Calculated properties

Within SevenNet-0 (machine-learned potential), Fe2CoNi (space group P-6m2) is found to have a lowest zone-centre optic mode frequency (negative when imaginary) of 79.52 cm⁻¹.
Within GGA-PBEsol, Pb7Ge3Sn4 (space group R3m) (1.5 GPa) is found to have a calculated Eg of 0.00 eV.
Within GLLB-SC, the barium tin titanium oxide Ba2SnTiO6 (space group P4mm) (applied [001]–[100] shear of +3%) is found to have a calculated Eg of 4.64 eV.
CdGeP2 (space group R3m) (+1.5% (0001) biaxial strain) was studied in DFT-LDA, where its calculated Eg equals 0.00 eV. Measurements on unstrained CdGeP2 (I-42d) find a band gap of 1.8 eV (0 K).
Within GLLB-SC, a sheet of Mo2S3Se (+0.5% biaxial strain in its plane) is found to have a conduction-band effective mass of 0.47 m_e.
the lithium iron nickel oxide Li5FeNi4O10 (space group R-3m) was studied in PBE+U, where its formation energy equals -1.59 eV atom⁻¹.
ordered Hf0.5Ti0.5N (space group P4/mmm) was studied in RPBE, where its density of states within about 0.2 eV of the Fermi energy equals 0.438 states/eV per atom and its average vF equals 6.940 10⁵ m/s.
the Mg-Au compound MgAu3 (space group Cmmm) was studied in GGA-PBE (remark: doubtful), where its density of states within about 0.2 eV of the Fermi energy equals 0.346 states/eV per atom and its average vF equals 9.420 10⁵ m/s.
the copper indium gallium sulfide Cu2InGaS4 (space group I-4) was studied in PBEsol+D3(BJ)+SOC, where its calculated Eg equals 0.23 eV.
GeTi2SnO6 (space group Fm-3m) was studied in r2SCAN meta-GGA, where its hole effective mass mh* harmonically averaged over directions equals 0.414 m_e.
ThRh2 (space group P63/mmc) was studied in GGA-PBEsol (remark: without LO-TO splitting), where its ω_max(Γ) equals 155 cm⁻¹.
GdFeO3-type ZrBaS3 (-1.5% (010) biaxial strain) was studied in GGA-PBE, where its volume per atom equals 24.8 A^3/atom.
Within PBE+D3(BJ), 2H-WSe2 (-1.2% (0001) biaxial strain) is found to have a calculated Eg of 0.88 eV. In the lab, unstrained WSe2 (layer-type, P63/mmc) shows a band gap of 1.2 eV.
Within GGA-PBEsol, the indium gallium nitride InGa5N6 (space group P3m1) is found to have a conduction-band effective mass of 0.13 m_e.
Within r2SCAN meta-GGA, the tantalum tungsten carbide TaWC2 (space group P-3m1) is found to have a volume per atom of 11.1 A^3/atom.
Within revTPSS, skutterudite RhSb3 (-1.2% (001) biaxial strain) is found to have a calculated Eg of 0.00 eV.
the Ta-Ag compound TaAg (space group P4/nmm) was studied in SCAN, where its density of states within about 0.2 eV of the Fermi energy equals 0.703 states/eV per atom and its average vF equals 4.626 10⁵ m/s.
the iridium ruthenium oxide IrRu3O8 (space group Cmmm) was studied in MACE-MPA-0 (machine-learned potential), where its K0 equals 241 GPa.
Within HSE06 hybrid DFT, the aluminum antimonide AlSb is found to have a calculated Eg of 1.74 eV. Measurements on it find a band gap of 1.62 eV (zincblende).
Within HSE06 hybrid DFT, a two-dimensional structure of gallium sulfide GaS (lattice fixed to that of GaSe) is found to have a calculated Eg of 2.20 eV.
rock-salt FeN was studied in GGA-PBE (remark: not the ground state; doubtful), where its maximum local spin moment equals 1.988 Bohr magnetons, its Poisson's ratio νH in the Hill approximation equals 0.160, its aggregate compressional wave velocity VP equals 5.015 km/s, its speed of sound (shear waves, polycrystal) equals 3.190 km/s and its Debye characteristic temperature from elastic data equals 516.7 K.
Within DFT-LDA, Na3ClI2 (space group P-3m1) (+1.5% (0001) biaxial strain) is found to have a volume per atom of 27.4 A^3/atom.
VHfSi2 (space group Pmmm) was studied in SCAN, where its volume per atom equals 15.0 A^3/atom.
Na4CuPdF8 (space group P-1) was studied in r2SCAN meta-GGA, where its a-axis lattice constant equals 3.289 Å, its lattice constant b equals 5.743 Å, its c lattice constant equals 9.311 Å, its mass density equals 3.920 g/cc, its mean nearest-neighbour distance equals 2.031 Å and its minimum first-shell distance around F equals 1.895 Å.